r²SCAN gives a Ga atom (bonded to 4 O; 3.91 Å from the defect) at an O vacancy holding one H (charge -1; as H on metal; the missing O was bonded to 2 Ga and 1 Zn; nearest metals Ga at 1.9 Å, Zn at 2.1 Å, Ga at 2.7 Å, Ga at 3.1 Å and Zn at 3.4 Å) in glassy InGaZnO4 (remark: such values missed their lab check; a learned potential made the glass; it may ionize in a larger cell; metals trap two of the electrons, and in HSE06 such forms are almost never as stable as charge +1) a quadrupole coupling C_Q of ⁷¹Ga of -11.7 MHz and a field-gradient asymmetry η of 0.18.